DFT results

compound; space group; method; remark; ΔH_mix relative to In2Ge2O7 (Fd-3m) and In2Si2O7 (Fd-3m) [meV atom⁻¹]
rhombohedral In4SiGe3O14; R-3m; GGA-PBE; doubtful: the cell and its end members may not have kept one structure; -0.780